Nb4AsP3 (space group Pmm2) was studied in r2SCAN meta-GGA, where its a-axis length equals 3.357 Å, its unit cell dimension b equals 3.374 Å, its cell parameter along the c axis equals 11.54 Å, its ρ equals 6.856 g/cm³, its ⟨dNN⟩ equals 2.547 Å and its shortest Nb nearest-neighbour distance equals 2.530 Å.

ordered Ta0.5Nb0.5O2 (space group No. 65) (under an applied pressure of 9 GPa) was studied in GGA-PBEsol, where its a-axis length equals 6.901 Å, its unit cell dimension b equals 6.909 Å, its cell parameter along the c axis equals 2.840 Å, its ρ equals 8.286 g/cm³, its ⟨dNN⟩ equals 1.985 Å and its shortest O nearest-neighbour distance equals 1.978 Å.

Within rev-vdW-DF2, Ge4SSe2Te (space group No. 6) is found to have an a-axis length of 4.469 Å, a unit cell dimension b of 3.914 Å, a cell parameter along the c axis of 11.04 Å, a ρ of 5.232 g/cm³, a ⟨dNN⟩ of 2.559 Å and a conventional unit-cell parameter β of 90.34 deg.

Pb2ZrSnO6 (lead zirconium tin oxide) (space group No. 25) (under biaxial strain of +0.5% in the (001) plane) was studied in GGA-PBE, where its a-axis length equals 4.169 Å, its unit cell dimension b equals 8.289 Å, its cell parameter along the c axis equals 4.219 Å, its ρ equals 8.204 g/cm³, its ⟨dNN⟩ equals 2.145 Å and its shortest Zr nearest-neighbour distance equals 1.978 Å.

Within GGA-PBE, Cu2InAlO4 (copper indium aluminum oxide) (space group No. 12) is found to have an a-axis length of 11.65 Å, a unit cell dimension b of 3.097 Å, a cell parameter along the c axis of 5.490 Å, a ρ of 5.639 g/cm³, a ⟨dNN⟩ of 1.912 Å and a conventional unit-cell parameter β of 98.23 deg.

Within GGA-PBEsol, Mg2HgIn2Pb intermetallic (space group No. 6) is found to have an a-axis length of 6.577 Å, a unit cell dimension b of 4.470 Å, a cell parameter along the c axis of 9.805 Å, a ρ of 7.907 g/cm³, a ⟨dNN⟩ of 3.069 Å and a conventional unit-cell parameter β of 91.85 deg.

Within GGA-PBEsol, HfNbN2 (hafnium niobium nitride) (space group No. 74) (under an applied pressure of 10 GPa) is found to have an a-axis length of 6.212 Å, a unit cell dimension b of 8.779 Å, a cell parameter along the c axis of 6.209 Å, a ρ of 11.75 g/cm³, a ⟨dNN⟩ of 2.188 Å and a shortest Nb nearest-neighbour distance of 2.195 Å.

TiSi3O8 (space group No. 156) (under uniaxial strain of -1.2% in the [1-100] direction) was studied in GGA-PBEsol, where its a-axis length equals 5.340 Å, its cell parameter along the c axis equals 9.004 Å, its ρ equals 1.926 g/cm³, its ⟨dNN⟩ equals 1.628 Å, its shortest Ti nearest-neighbour distance equals 1.764 Å and its maximum distance from Ti to its first-shell neighbors equals 1.813 Å.

Within r2SCAN meta-GGA, barium iron niobate (space group No. 123) (ordered P4/mmm structure with 67% unlike-atom pairs) is found to have an a-axis length of 4.072 Å, a cell parameter along the c axis of 8.113 Å, a ρ of 6.413 g/cm³ and a ⟨dNN⟩ of 2.172 Å.

Within GGA-PBE, ordered Hf0.4Zr0.6O2 (space group No. 166) is found to have an a-axis length of 3.606 Å, a cell parameter along the c axis of 44.17 Å, a ρ of 7.918 g/cm³, a ⟨dNN⟩ of 2.200 Å, a shortest O nearest-neighbour distance of 2.187 Å and a maximum distance from O to its first-shell neighbors of 2.229 Å.

Within GGA-PBE, Pb2ScTaS6 (lead scandium tantalum sulfide) (space group No. 12) is found to have an a-axis length of 11.79 Å, a unit cell dimension b of 6.926 Å, a cell parameter along the c axis of 6.969 Å, a ρ of 5.979 g/cm³ and a ⟨dNN⟩ of 2.555 Å.

LiGdSe2 (lithium gadolinium selenide) (space group No. 166) was studied in GGA-PBEsol, where its a-axis length equals 4.055 Å, its cell parameter along the c axis equals 19.10 Å, its ρ equals 5.899 g/cm³ and its ⟨dNN⟩ equals 2.819 Å.

GaAlN2 (space group P3m1) (+2.4% biaxial strain in the (0001) plane) was studied in GGA-PBE, where its a-axis length equals 3.248 Å, its cell parameter along the c axis equals 15.24 Å, its ρ equals 4.462 g/cm³, its ⟨dNN⟩ equals 1.941 Å, its shortest Ga nearest-neighbour distance equals 1.976 Å and its maximum distance from Ga to its first-shell neighbors equals 1.993 Å.

TaNbO5 (tantalum niobium oxide) (space group No. 6) was studied in GGA-PBEsol, where its a-axis length equals 3.838 Å, its unit cell dimension b equals 3.853 Å, its cell parameter along the c axis equals 6.772 Å, its ρ equals 6.103 g/cm³, its ⟨dNN⟩ equals 1.922 Å and its conventional unit-cell parameter β equals 106.0 deg.

GeSiN2O (space group No. 4) was studied in GGA-PBE, where its a-axis length equals 5.410 Å, its unit cell dimension b equals 5.027 Å, its cell parameter along the c axis equals 5.429 Å, its ρ equals 3.643 g/cm³, its ⟨dNN⟩ equals 1.707 Å and its conventional unit-cell parameter β equals 116.7 deg.

ZrHf3CN3 (space group No. 160) (under uniaxial strain of -1% in the [0001] direction) was studied in GGA-PBE, where its a-axis length equals 3.248 Å, its cell parameter along the c axis equals 31.43 Å, its ρ equals 11.81 g/cm³, its ⟨dNN⟩ equals 2.266 Å, its shortest Zr nearest-neighbour distance equals 2.302 Å and its maximum distance from Zr to its first-shell neighbors equals 2.349 Å.